Computed values

Formula, System, Theory, Remark, Result
"bare, unpassivated (001) surface of the monoclinic polymorph of HfO2", "N atom (bonded to 2 C and Si, and to Hf of the surface) of intact adsorbed SiMe3(NMe2), coverage 0.95 × 10¹⁴ cm⁻²", HSE06 ΔSCF on r2SCAN+rVV10 geometries, "not checked against measurements; the surface is metastable, as it has a lower form; a bond of the surface opens", N 1s binding energy shift vs. N bound to 2 C and Si in gas-phase DMATMS 1.37 eV
fully strained Al0.25Ga0.75N on (0001) GaN, N atom (bonded to 4 Ga at 1.91 to 1.99 Å; 2.3 Å from the defect's centre; 1.6 Å into the GaN from the interface at the Ga face (0001) of GaN) at interstitial H (charge -1; 2.9 Å into the GaN from the interface at the Ga face (0001) of GaN) in a stack, PBEsol ΔSCF on HSE06 geometries, atoms' shifts narrowly missed their lab check; one small model of the interface; the alloy is an ordered stand-in, "N 1s CLS vs. the mean BE in the defect-free GaN interior -0.49 eV; initial-state contribution to the N 1s core-level shift relative to the mean line position inside defect-free GaN -0.44 eV; N 1s core-level shift due to final-state screening, measured from the interior average of the GaN with the defect absent -0.05 eV"